Simulation summary

| crystal | space group | case | functional | remark | result | measured |
|---|---|---|---|---|---|---|
| NiPt2Ru3 | P4/mmm | +1.5% biaxial strain in the (100) plane | HSE06 | without LO-TO splitting | highest optical phonon frequency at Γ 248 cm^-1 | - |
| TlCs4Cl5 | I4 | +2.4% uniaxial strain along [100] | LDA | - | cell volume per atom 37.3 Å³/atom | - |
| L12 Pt3Mn | - | +1.6% biaxial strain in the (110) plane, other dimensions held | PBEsol+SOC | - | DOS near EF (about ±0.2 eV) 0.882 states/eV per atom; maximum spin magnetic moment on a single atom 3.758 Bohr magnetons; maximum absolute site-resolved orbital moment m_orb 0.016 Bohr magnetons | unstrained Pt3Mn (Pm-3m): ordered moment 3.6 μB (for Mn) |
| InNi2Mg | P6_3/mmc | - | r2SCAN+rVV10 | - | theoretical band gap 0.00 eV | - |
| Al3Pd2CuZr3 | P-62m | - | SevenNet-0 (machine-learned potential) | doubtful: it relaxed to a cell whose proportions differ from the given one's by over 8% | lowest optical phonon frequency at Γ (imaginary shown as negative) 69.78 cm^-1 | - |
| CuIrLa | P-6m2 | - | GAM | doubtful: it relaxed to a cell whose proportions differ from the given one's by over 8% | ρ0λ averaged over transport directions 18.61 10⁻¹⁶ Ω m²; ρλ perpendicular to the c-axis 15.84 10⁻¹⁶ Ω m²; ρ × λ parallel to the c axis 28.64 10⁻¹⁶ Ω m²; ν (Hill average) 0.350; speed of sound (longitudinal, polycrystalline) 3.318 km/s; S-wave velocity of the polycrystalline material 1.595 km/s | - |
| Ir5Ta3 | Amm2 | - | MS-PBEl | - | DOS near EF (about ±0.2 eV) 0.522 states/eV per atom | - |
| Al3CuNiRu | Amm2 | - | r²SCAN | - | a 3.940 Å; unit-cell edge length b 3.969 Å; lattice parameter c 9.999 Å; calculated density 6.462 g/cm3; avg. NN distance rNN 2.455 Å | - |
| SnMgPbTe3 | Imm2 | - | MACE-MPA-0 (machine-learned potential) | - | heat of formation -0.51 eV atom⁻¹ | - |
| W4ZrSc | F-43m | -1.5% biaxial strain in the (111) plane | r2SCAN+SOC | - | theoretical band gap 0.00 eV | - |
| RuPdCaGe2 | I-4m2 | - | r2SCAN+rVV10 | - | DOS near EF (about ±0.2 eV) 0.316 states/eV per atom | - |
| ZrLiKF6 | P312 | - | PET-MAD-S 1.6 (machine-learned potential) | - | lowest optical phonon frequency at Γ (imaginary shown as negative) 95.14 cm^-1 | - |
| HfPtGe | P63mc | - | PBEsol | - | cell volume per atom 17.3 Å³/atom | - |
| Bi3GaHf2 | P-4m2 | - | HSE06 | - | cell volume per atom 24.0 Å³/atom | - |
| NaLuTe2 | R-3m | - | PBEsol | - | total (electronic + ionic) dielectric constant 15.5 | - |
| Pb2SnCa3Te6 | C2/m | - | r2SCAN-L | - | electron effective mass m* 0.16 m₀ | - |